Calculated properties

BiSbSeTe₂, nanosheet by HSE12s (remark: doubtful) → EA 4.40 eV
orthorhombic tin monosulfide (space group Cmc2₁), nanosheet, 2 layers by rVV10 → EA 3.45 eV; vs observed: SnS (Pnma): electron affinity = 3.65 eV (single crystal, 300 K, XPS and IPES)
(100) tetragonal InAg₂BS₄ surface (space group I4̄), 11.1 Å film by HISS → EA 3.27 eV
Sr2CN2F2 (space group P-3m1), (11-20) surface, 8.0 Å film by GGA-PBEsol → EA 1.20 eV
(010) orthorhombic AgScTe₂O₈ surface (space group Cmmm), 10.7 Å film by r²SCAN → EA 5.72 eV
Sr2SnO4 (space group Cmce), (110) surface, 13.0 Å film by r²SCAN+D3(BJ) → EA 2.53 eV
(100) tetragonal SnCs₂Cl₄Br₂ surface (space group I4/mmm), 11.3 Å film by DFT-LDA → EA 4.74 eV
(010) monoclinic ordered Cd₀.₂₅Zn₀.₇₅Te surface (space group Cm), 10.9 Å film by r²SCAN → EA 3.40 eV
(100) orthorhombic TiRb₂F₅ surface (space group Immm), 10.0 Å film by r²SCAN → EA 1.43 eV
(112̄0) trigonal Ag₂CaSe₂ surface (space group P3̄m1), 8.6 Å film by mBEEF → EA 3.66 eV
(010) monoclinic ordered Ga₀.₅Al₀.₅P₀.₂₅Sb₀.₇₅ surface (space group Cm), 8.4 Å film by HSE → EA 3.89 eV
potassium manganese fluoride, thin film exposing the (100) face, about 9 Å thick, with H for the outermost F by HSE → EA 1.44 eV
BaHfSe3 (space group Cmcm), (001) surface, 7.8 Å film by BEEF-vdW → EA 3.50 eV
(101̄0) trigonal ordered Pb₂CdSe₂.₅Te₀.₅ surface (space group P3̄m1), 7.4 Å film by LAK → EA 3.76 eV
(112̄0) rhombohedral ordered Mg₀.₄Cd₀.₆Se₀.₂Te₀.₈ surface (space group R3m), 9.0 Å film by GGA-PBEsol → EA 3.92 eV
Sr2CuCrO3S (space group P4/nmm), (100) surface, 7.7 Å film by r²SCAN → EA 2.07 eV
(010) monoclinic BiLuO₄ surface (space group C2/c), 10.9 Å film by r²SCAN → EA 6.16 eV
(110) orthorhombic ordered Sn₀.₂₅Ge₀.₇₅ surface (space group Pmm2), 10.6 Å film, hydrogen-capped by HSE → EA 3.42 eV
BaSr5O6 (space group C2/m), (010) surface, 16.5 Å film by HSE → EA 1.10 eV
(112̄0) rhombohedral ordered Hg₀.₅Zn₀.₅S₀.₅Se₀.₅ surface (space group R3m), 4.0 Å film by GGA-PBEsol → EA 3.94 eV
monoclinic titanium disulfide (space group C2/m), nanosheet, 1 layer by r²SCAN → EA 5.77 eV
(010) monoclinic Si₅CGe₄ surface (space group Cm), 3.7 Å film by HSE → EA 4.20 eV
trigonal scandium(III) sulfide (space group P3̄m1), nanosheet, 2 layers by HSE06+D3 → EA 4.83 eV
Pb3CdSSe3 (space group Imm2), sheet, 2 layers by HLE17 (remark: doubtful) → EA 4.23 eV
(112̄0) trigonal ZnHgCdTe₃ surface (space group P3m1), 4.5 Å film by GGA-PBEsol → EA 3.48 eV
MgHf2O5 (space group Cmcm), (001) surface, 10.4 Å film by LAK → EA 1.79 eV
AuPS₂, neutral vacancy on the phosphorus sublattice in a sheet, 32-atom cell by N12-SX (remark: doubtful) → EA 5.04 eV
(010) orthorhombic Au₂RbPSe₄ surface (space group I222), 4.0 Å film by GAM → EA 3.12 eV
(100) monoclinic IrCuS₂ surface (space group P2₁/m), 11.8 Å film by HSE12 → EA 3.97 eV
(110) monoclinic WZrBaN₄ surface (space group P2₁/m), 8.0 Å film by HSE (remark: doubtful: the cells may differ in a second way, such as a distortion that only some of them made, so their differences needn't come from the stated change) → EA 1.44 eV
(110) monoclinic TiGeO₄ surface (space group C2/m), 3.5 Å film by PBEsol+U → EA 4.34 eV
BiScS₂, thin film exposing the (010) face, about 7 Å thick ({11-20} on the underlying hexagonal axes), with La for the outermost Sc by vdW-DF-cx (remark: doubtful: the cells may differ in a second way, such as a distortion that only some of them made, so their differences needn't come from the stated change) → EA 2.72 eV